{"compound": "HgCd3S3Te", "space_group": "Pmm2", "method": "PET-MAD-S 1.6 (machine-learned potential)", "K0 [GPa]": 53}
{"compound": "Zn2Ni6C", "space_group": "Fm-3m", "method": "PET-OMat-S (machine-learned potential)", "K0 [GPa]": 179}
{"compound": "ZnAgIn2Al6", "space_group": "Amm2", "method": "r²SCAN", "K0 [GPa]": 66}
{"compound": "CrB-type VB", "space_group": "Cmcm", "method": "GGA-PBEsol", "K0 [GPa]": 289}